Simulation summary

Within HSE06-D3(BJ)//r²SCAN+rVV10, the reaction SiH2Cl2(g) → SiHCl2* + H* (dissociative adsorption; SiHCl2 goes to the Si adatom and H to the Si rest atom) at an adatom and the nearest rest atom (bare Si and bare Si) on clean adatom-covered Si(111)-(2×2) surface (A = 1.54 nm² per surface cell) (remark: not checked against measurements) is found to have a ΔE_ads before reaction (negative if bound) of -0.53 eV and an energy of the product relative to the separated reactants of -2.13 eV.